Simulation summary

ScNiPtGa [P-6m2] / r²SCAN / absorption of a small sphere in water (400 to 700 nm) 18 μm²/μm³ / absorption of a small sphere in water (700 to 1350 nm) 5.9 μm²/μm³